Computed values

HfSiC2 (R3m), +3% biaxial strain in the (0001) plane; PBEsol; volume 13.5 Å^3/atom